Q: What does DFT (r2SCAN) give for Ba3CaOs2O9 in P-3m1?
A: The maximum spin moment within an atomic sphere is 1.14 μ_B.

Task: estimate the r²SCAN+U result for ZrCoSbO₆ in P4₂nm.
Answer: maximum spin moment within an atomic sphere 3.07 μ_B and energy change from the most favourable altermagnetic order to the most favourable competing order -13 meV per magnetic atom

Task: estimate the DFT (r2SCAN) result for Ti2Co in Fd-3m.
Answer: maximum spin moment within an atomic sphere 0.83 μ_B

Q: What does DFT (r2SCAN) give for LaSc₄ intermetallic in I4/m?
A: The maximum spin moment within an atomic sphere is 0.17 μ_B.

Task: estimate the DFT (r2SCAN) result for Ti₆ZnGe₃ (titanium zinc germanide) in Cmcm.
Answer: maximum spin moment within an atomic sphere 0.82 μ_B

Task: estimate the r²SCAN+U+rVV10 result for FrNiI₃ (francium nickel iodide) in P6₃/mmc.
Answer: maximum spin moment within an atomic sphere 1.54 μ_B and energy change from the most favourable altermagnetic order to the most favourable competing order -2.6 meV per magnetic atom

Task: estimate the DFT (r2SCAN) result for NaAg₂US₄ (sodium silver uranium sulfide) in I4̄m2.
Answer: maximum spin moment within an atomic sphere 1.30 μ_B

Q: What does DFT (r2SCAN) give for CuCrTaS4 in Imma?
A: The maximum spin moment within an atomic sphere is 2.68 μ_B and the energy change from the most favourable altermagnetic order to the most favourable competing order is -33 meV per magnetic atom.